DFT results

[PBEsol] AsPtY [P63/mmc, no. 194], r2SCAN-relaxed structure: areal ballistic conductance for transport normal to the (0001) plane = 0.317 ×10¹⁵ S/m², areal ballistic conductance for transport normal to the (10-10) plane = 0.197 ×10¹⁵ S/m², areal ballistic conductance for transport normal to the (11-20) plane = 0.191 ×10¹⁵ S/m², areal ballistic conductance for transport normal to the (10-11) plane = 0.212 ×10¹⁵ S/m²
[transition-state theory on optB88-vdW//r2SCAN+rVV10] methylated amorphous SiO2 (a model of SiOCH), with 2.8 Si-CH3 and 1.4 OH per nm², reaction O-H* + Ru(EtCp)2 → O-Ru(EtCp)* + EtCpH (Ru(EtCp)2 = bis(ethylcyclopentadienyl)ruthenium) at a full inhibitor layer of acetic acid (bound by AcOH + OH* → C2H3O2* + H2O; 0.7 per nm²), 1.45 nm² cell, gas at 10 Pa (remark: not checked against measurements; one patch of a glass that a learned potential made; the slab may have a lower form; with estimated vibrations): Arrhenius activation energy of the reaction from the adsorbed state at 250 °C = 2.10 eV, log10 of the first-order rate constant for reaction of the adsorbed species, in s⁻¹, at 250 °C = -7.0, log10(k_rev/s⁻¹) at 250 °C = 7.3, EA (Arrhenius) for volatile product desorption at 250 °C = 1.52 eV, log10 of the desorption rate constant of the gaseous product in s⁻¹ at 250 °C = 4.6, log10 of the reaction probability at 250 °C = -19.9
[PBEsol ΔSCF on r2SCAN+rVV10 geometries] clean (0001) surface of cobalt, O atom (in CO; bonded to C) of reacted Mo(CO)6 (split into C5MoO5 (on Co) and CO (on Co)), 1.19 nm⁻² coverage (remark: not checked against measurements; other products may be lower): shift in oxygen 1s binding energy, referred to the vacuum level by adding the adsorbate-free surface's work function, from that of oxygen bonded to carbon in molybdenum hexacarbonyl vapor = -3.91 eV
[optB88-vdW on rev-vdW-DF2 geometries] bare wurtzite ZnO(10-10), ordered monolayer of the thiol C8H18S (R-SH → RS* + H*, R = octyl, H* on a surface anion), 2.98 molecules per nm², 1 per cell (remark: not checked against measurements): energy of reaction per attached molecule starting from the unfunctionalised substrate and the gas (negative if downhill) = -2.81 eV